With r2SCAN+rVV10, we obtain for a free-standing (101) film of 6 cation layers cut from tetragonal (P42/nmc) HfO2 (indexed on a 3.6 × 3.6 × 5.2 Å cell, bare, doped with 2 In for Hf and 1 O vacancy per 45 Å² cell, dopants in the outermost cation layer) (remark: not checked against measurements; includes the doped film's leaving its phase) a mean effective coordination number (ECoN) of In of 5.6, a mean In–ligand bond length of 2.237 Å, a mean In Bader charge of 1.94 e, an In–In nearest-neighbour separation of 3.62 Å, a d<sub>min</sub>(In–V_O) of 2.40 Å and a bond-vector change averaged over bonds far from the dopants of 0.49 Å.